{"formula": "Ni3V2O8", "sg": "Cmce", "case": "Nb substituting for V, 1 in 4", "xc": "MS1", "total spin moment ms of the cell [μB]": 12, "largest local spin magnetic moment μ_spin [μB]": 1.661}
{"formula": "stannite copper cadmium germanium selenide", "case": "Ru substitutional on Cu (Ru_{Cu}), 6.25% Ru-doped", "xc": "r2SCAN0", "total spin moment ms of the cell [μB]": 3, "largest local spin magnetic moment μ_spin [μB]": 1.610}